Simulation summary

gallium(III) nitride (GaN), Mn–Ge complex (Mn$_{Ga}$–Ge$_{Ga}$), charge +1, spin 2, about C1 symmetry, nucleus: Mn with 4 N at 1.92 to 2.08 Å, part of the defect and with the most spin by HSE06 (remark: not checked against measurements) -> ⁵⁵Mn quadrupole coupling constant C$_{Q}$ 94.2 MHz, η$_{EFG}$ 0.18